Calculations on an O atom (bonded to 2 In and 1 Zn at 1.93 to 2.27 Å) in amorphous InGaZnO4 of low density (4.75 g/cm³) (defect-free, quenched sample 1) with r2SCAN meta-GGA (remark: such values missed their lab check; a learned potential made the glass) yield a quadrupole coupling C_Q of ¹⁷O of -5.01 MHz and a field-gradient asymmetry η of 0.82.